Simulation summary

Crystal; Space group; Method; Volume per atom [A^3/atom]
InGa2AlAs4; #12; MACE-MPA-0 (machine-learned potential); 20.4